Simulation summary

gas-phase reaction TiCpCl3 → TiCl3 + Cp / a collision-limit estimate on CCSD(T)//PBE0-D3(BJ) (remark: not checked against measurements) / log10 k∞ (s⁻¹), upper bound, 200 °C -16.5 / log10 k∞ (s⁻¹), upper bound, 300 °C -10.2 / log10 k∞ (s⁻¹), upper bound, 400 °C -5.8
bare Ge(100), with buckled dimers (p(2×2)), band of the antisymmetric deformation of CH3 bonded to N (4 modes per cell) at the reacting site after the step SiMe3(NMe2) → SiMe3* + NMe2*, 1.3 nm² cell / r²SCAN+rVV10 (remark: the product may have lower forms) / harmonic freq. (intensity-weighted avg.) 1469 1/cm / harmonic frequency with H replaced by D 1058 1/cm
wurtzite aluminum nitride, Li–Sc defect pair (Li_Al–Sc_Al), spin-3/2 center with charge +1, near-Cs symmetry / DD-PBE0 on HSE06 geometries / N↑ − N↓ summed over all Al atoms 0.01 electrons / N↑ − N↓ summed over all Li atoms 0.12 electrons / N↑ − N↓ summed over all N atoms 2.87 electrons / N↑ − N↓ summed over all Sc atoms 0.00 electrons
alpha-alumina, Ca–Si defect pair (Ca_Al–Si_Al), charge +2, spin 1, about C1 symmetry, nucleus: Ca with 6 O at 2.07 to 2.35 Å, part of the defect, 4.13 Å from the atom with the most spin / r²SCAN on HSE06 geometries (remark: the isotropic part lacks core polarization) / A_iso(⁴³Ca) -11.4 MHz / anisotropic ⁴³Ca hyperfine constant b (A∥ = a + 2b) -1.65 MHz